| formula | space group | case | theory | remark | result |
|---|---|---|---|---|---|
| rhombohedral InGaAl₃Sb₅(11-20) surface | R3m, #160 | 4.4 Å thick | HISS | - | E_vac − E_CBM 3.53 eV |
| Ba2CuO3 | Immm | Sc substituting for Cu, 1 in 5 | DFT-r2SCAN | doubtful: a missing or small moment may come from starting with too little spin, or none | substitution energy -4.65 eV |